First-principles data

## ScNbTe3 in R3m
GGA-PBEsol results
net moment: 0.00 μB per atom

## AgAlP2S6 in P-31c
r2SCAN+rVV10 results
energy of formation: -0.53 eV per atom

## (Se6)(Te3Se3) in R3
HSE results
theoretical band gap: 1.76 eV

## kesterite Ag2ZnGeS4 in I-4
phonons at Γ and the response to a field (r2SCAN) results
static permittivity, as AMSET was given it: 9.2
polar phonon's effective energy: 34 meV